First-principles data

Task: estimate the DFT-r2SCAN result for WCr2Si6 [No. 21].
Answer: elastic constant (C11) 439 GPa, elastic constant (C12) 78.1 GPa, elastic constant (C13) 120 GPa, elastic constant (C22) 453 GPa, elastic constant (C23) 122 GPa and elastic constant (C33) 453 GPa

Q: What does DFT-r2SCAN give for Pd3In2S2 [R-3m]?
A: The resistivity times mean free path along worst axis is 42.0 ×10⁻¹⁶ Ω m².

Q: What does r2SCAN+rVV10 give for Fr2Rb5O2Br3 [No. 139]?
A: The field gradient Vzz (Fr) is -26.2 ×10²¹ V/m², the field gradient's asymmetry (Fr) is 0.00, the field gradient Vzz (O) is 0.29 ×10²¹ V/m², the field gradient's asymmetry (O) is 0.00, the quadrupole coupling size (O) is 0.178 MHz and the highest NQR line (O) is 0.053 MHz.

Task: estimate the DFT-r2SCAN result for BaFe2In9 [No. 191].
Answer: nearest neighbours (Fe–In) 2.57 Å and nearest neighbours (Ba–In) 3.85 Å

Q: What does r2SCAN+rVV10 give for RbAuBr6 [No. 2]?
A: The volume is 32.9 Å³ per atom.

Task: estimate the r2SCAN+rVV10 result for K2ThSeS2 [No. 12].
Answer: electron density of states mass 1.2 m_e, effective density of conduction states at 300 K 3.2e+19 per cm³, distance to the next conduction band 0.21 eV, hole mass 3.5 m_e, hole density of states mass 4.0 m_e and effective density of valence states at 300 K 2e+20 per cm³

Task: estimate the DFT-r2SCAN result for ScZnGa2 [No. 123].
Answer: colour CIELAB (L*) 85, colour CIELAB (a*) -2, colour CIELAB (b*) -2 and colour CIELAB (C*) 3

Q: What does DFT-r2SCAN give for Rb2Ag(CO3)2 [No. 12]?
A: The volume is 16.0 Å³ per atom.

Task: estimate the DFT-r2SCAN result for HfZr5 [No. 191].
Answer: electrons per atom (filled shells, Hf 5d) 2.8, band centre from the Fermi level (filled shells, Hf 5d) -1.67 eV, electrons per atom (filled shells, Zr 4d) 3.2 and band centre from the Fermi level (filled shells, Zr 4d) -1.55 eV

Task: estimate the DFT-r2SCAN result for CoSi64 [P-43m].
Answer: magnetic moment 0.02 μB per atom

Task: estimate the DFT-r2SCAN result for Ba5(AsO4)3S [P21/m].
Answer: magnetic moment 0.05 μB per atom

Task: estimate the r2SCAN+rVV10 result for AlSn4Sb5 [No. 160].
Answer: field gradient Vzz (Al) -0.85 ×10²¹ V/m², field gradient's asymmetry (Al) 0.00, quadrupole coupling size (Al) 3.00 MHz and highest NQR line (Al) 0.901 MHz